First-principles data

DFT (r2SCAN) run on Al₃CuPd₁₂ (P4/mmm, #123) finished: energy of formation = -0.5 eV/atom